According to r2SCAN+rVV10, Hf₂MoCr₃ (space group R3̄m, no. 166) has a ΔE_f of 0.03 eV per atom. According to Boltzmann equation in r2SCAN, ZnGaPS (space group R3m, no. 160) has a wave-like tunneling fraction of the lattice thermal conductivity at 300 K from the Boltzmann transport equation with r2SCAN of 0.32 %, a ratio of maximum to minimum directional lattice thermal conductivity at 300 K from the Boltzmann transport equation with the r2SCAN functional of 1.09, a minimum over directions of the lattice thermal conductivity κ_l at 300 K from r2SCAN Boltzmann transport of 30.35 W/(m·K), a mean relative spectral width of the phonon modes at 300 K from Boltzmann transport theory at the r²SCAN level of 1.22 % and an orientationally averaged κ_lat at 300 K from r2SCAN of 31.2 W/(m·K). At the r2SCAN level, Ca2LaFe2GaO8 (space group Pm) shows a magnetic moment per atom of 0.00 Bohr magnetons per atom. According to r2SCAN, rock-salt strontium monosulfide (space group Fm3̄m, no. 225) has a TDDFT absorption depth at 30.4 nm of 43.5 nm, a TDDFT absorption depth at 58.4 nm of 14.6 nm, a TDDFT reflectance at 30.4 nm of 0.90 % and a TDDFT reflectance at 58.4 nm of 2.6 %. At the r2SCAN level, Zr₅N₂(010) (space group C2/c, no. 15) shows a work function φ of 3.41 eV. According to r2SCAN, HfVMo(031) (space group Imma, no. 74) has a surface formation energy of 2.82 J m⁻². According to r2SCAN, YbMgGe (space group Pnma, no. 62) has a shear modulus μ of 42 GPa and a Young's modulus E of 101 GPa. According to r2SCAN, LaIr2Zn4 (space group P42/mnm) has a ΔE_f of -0.48 eV per atom.